r2SCAN+rVV10 shifted to the HSE06 gap predicts that K₂CdZrSe₄ [P2/m] has a RI at 589 nm (close to the ab-plane normal) of 2.65, a refractive index n along [010] at λ = 589 nm of 3.22 and a refractive index at 589 nm in a direction 3° from the a axis of 3.41. r²SCAN predicts that Ta₃NbAu [P1̄] has an absorption cross section per unit volume of a small sphere in water from 400 to 700 nm of 14 μm²/μm³ and an absorption cross section per unit volume of a small sphere in water from 700 to 1350 nm of 3.4 μm²/μm³. HSE gives beta-Tl₄CrI₆ a theoretical Eg (direct) of 2.47 eV and a theoretical electronic band gap Eg with SOC included of 2.43 eV. r²SCAN predicts that Sr3Y2Ge3O12 [Ia-3d] has a Ge-site Vzz of -4.16 ×10²¹ V/m², a ηQ(Ge) of 0.00, a magnitude of the Ge quadrupole coupling constant of 19.7 MHz, a highest nuclear quadrupole resonance frequency of germanium of 3.28 MHz, an O-site Vzz of 9.61 ×10²¹ V/m² and a ηQ(O) of 0.12. r²SCAN gives Y₁₇Mg₁₁Pt₈ [Pmmm] an Y–Pt nearest-neighbor distance of 2.81 Å, a Mg–Pt nearest-neighbor distance of 3.05 Å, a Mg–Mg nearest-neighbor distance of 3.07 Å and an Y–Mg nearest-neighbor distance of 3.26 Å. r2SCAN+U gives Co₂O₃F [Cmcm] an average atomic basin volume of cobalt from Bader analysis of 7.0 Å³, an average atomic basin volume of oxygen from Bader analysis of 10.3 Å³ and an average atomic basin volume of fluorine from Bader analysis of 10.0 Å³. r2SCAN shifted to the HSE06 gap predicts that CsIrO₄ [I4₁/a] has a no(589 nm) of 2.04 and a real part of the refractive index for E ∥ c at 589 nm of 2.03. r²SCAN predicts that HfRuGa [P6̄2m] has a plasma energy ħω_p of 2.31 eV, a r.m.s. Fermi speed of 3.49 ×10⁵ m/s, a ρ0 × λ of 36.1 ×10⁻¹⁶ Ω m², a min. plasma freq. of 1.60 eV, an ωp,max of 3.29 eV and a ρλ along the most favorable axis of 22.4 ×10⁻¹⁶ Ω m². HSE gives Ti₆O₁₁ [P1̄] a theoretical Eg (direct) of 0.95 eV. r²SCAN predicts that Ca₅AgGa₂ [I4/mcm] has an Ag-site Vzz of -1.09 ×10²¹ V/m², a ηQ(Ag) of 0.00, a Ga-site Vzz of 3.82 ×10²¹ V/m², a ηQ(Ga) of 0.75, a magnitude of the Ga quadrupole coupling constant of 15.8 MHz and a highest nuclear quadrupole resonance frequency of gallium of 8.61 MHz. r2SCAN+rVV10 predicts that C₆H₁₄N₂O₂Si [P1̄] has an average atomic basin volume of nitrogen from Bader analysis of 14.8 Å³, an average atomic basin volume of hydrogen from Bader analysis of 7.6 Å³, an average atomic basin volume of silicon from Bader analysis of 4.3 Å³, an average atomic basin volume of carbon from Bader analysis of 9.4 Å³ and an average atomic basin volume of oxygen from Bader analysis of 15.3 Å³. r2SCAN with spin–orbit coupling gives KBeSbSe3 [P21/m] a valence-band spin splitting of 0.00 meV, a k-linear spin-splitting coefficient of the valence band of 0.00 eV Å, a conduction-electron spin splitting of 0.00 meV and a SOC-induced spin-splitting parameter α (conduction band) of 0.00 eV Å. r²SCAN predicts that Ag₅Au₂In [Pbam] has a plasma energy ħω_p of 6.91 eV, a r.m.s. Fermi speed of 11.3 ×10⁵ m/s, a ρ0 × λ of 12.2 ×10⁻¹⁶ Ω m², a min. plasma freq. of 6.56 eV, an ωp,max of 7.23 eV and a ρλ along the most favorable axis of 11.2 ×10⁻¹⁶ Ω m². r²SCAN predicts that thallium dihydrogen phosphate [P2₁/c] has a H–O nearest-neighbor distance of 1.03 Å, a P–O nearest-neighbor distance of 1.52 Å and a Tl–O nearest-neighbor distance of 2.82 Å. HSE gives phenakite-type LiZnAsO₄ a theoretical bandgap of 5.19 eV. HSE predicts that MgCd(NO₂)₄·2H₂O [C2/c] has a theoretical bandgap of 4.53 eV. r2SCAN+rVV10 predicts that C₃₀H₂₂N₈O₂ [P1̄] has an elastic tensor component C45 of 3.4 GPa, an elastic tensor component C46 of 2.7 GPa and an elastic tensor component C56 of 1.5 GPa. r²SCAN gives GdGa₆ [P4/nbm] a density of states at the Fermi energy of 0.14 per eV per atom. r²SCAN predicts that Zr₇O₁₁N₂ [P1] has a ratio of bulk modulus to shear modulus of 2.17, a longitudinal acoustic velocity of 7.46 km s⁻¹, a sound velocity vT (shear mode) of 3.99 km s⁻¹, a vm of 4.45 km s⁻¹, a Debye temp. of 583 K and a minimum phonon thermal conductivity of 1.7 W/mK. r²SCAN predicts that La₂Te₄SO₁₄ [P1̄] has a S–O nearest-neighbor distance of 1.47 Å, a Te–O nearest-neighbor distance of 1.84 Å and a La–O nearest-neighbor distance of 2.30 Å. r2SCAN+rVV10 shifted to the HSE06 gap predicts that K₂SnSb₂Se₆ [P3̄] has a no(589 nm) of 3.39 and a real part of the refractive index for E ∥ c at 589 nm of 2.62. r²SCAN gives Sr₂PtO₄ [Pbam] a Pt–O nearest-neighbor distance of 2.04 Å and a Sr–O nearest-neighbor distance of 2.43 Å. r²SCAN predicts that NaMgCoH₆ [F4̄3m] has an energy above the convex hull of 0.0 meV per atom, an E_coh per atom of 2.69 eV atom⁻¹ and a theoretical density of 2.64 g/cm^3. r²SCAN gives CaCu₂Au₄ [I4/mmm] a density of states at the Fermi energy of 0.35 per eV per atom. r2SCAN+U gives Ba₂FeO₄ [I4/mmm] a reflectivity for light of wavelength 450 nm of 21 %, a reflectivity for light of wavelength 550 nm of 21 %, a reflectivity for light of wavelength 633 nm of 18 % and a reflectivity for light of wavelength 650 nm of 18 %. r²SCAN predicts that Ti₂CuSn [P4/mmm] has a reflectivity for light of wavelength 450 nm of 48 %, a reflectivity for light of wavelength 550 nm of 48 %, a reflectivity for light of wavelength 633 nm of 50 % and a reflectivity for light of wavelength 650 nm of 50 %. r²SCAN gives Ca2YGaO [P4/mmm] an atomic volume of 21.1 A^3/atom. r²SCAN predicts that TiRh₃Ga₂ [Cmmm] has a Ga 4p electron count per atom (filled states) of 2.2 and a normalized first moment of the occupied Ga 4p projected density of states about EF of -4.49 eV. r²SCAN gives the 151Eu Mössbauer effect in Eu₃Co₂In₁₅ [P4/mbm] an average isomer shift relative to EuF₃ of -10.5 mm/s. r²SCAN predicts that DyFe2Ge2 [I4/mmm] has a color coordinate L* of 74, an a* coordinate in CIELAB color space of 4, a colour coordinate b* of 5 and a CIELAB chroma of 7. r²SCAN predicts that filled skutterudite YbCo₄P₁₂ has an ε2 at 0.5 eV excluding the intraband (Drude) term of 40, an ε2 at 0.75 eV excluding the intraband (Drude) term of 16, an ε2 at 1 eV excluding the intraband (Drude) term of 11, an ε2 at 1.25 eV excluding the intraband (Drude) term of 11, an ε2 at 1.5 eV excluding the intraband (Drude) term of 8.7 and an ε2 at 2 eV excluding the intraband (Drude) term of 5.6. r2SCAN+U+rVV10 predicts that Cu(C₂SO₄F₃)₂·4H₂O [P1̄] has a H–O nearest-neighbor distance of 0.97 Å, a C–O nearest-neighbor distance of 1.24 Å, a C–F nearest-neighbor distance of 1.34 Å, a S–O nearest-neighbor distance of 1.42 Å, a S–F nearest-neighbor distance of 1.57 Å and a Cu–O nearest-neighbor distance of 1.96 Å.